Li2PtSb (F-43m) (on the lattice of Li2PtGa) was studied in DFT-PBE, where its computed Eg equals 0.00 eV.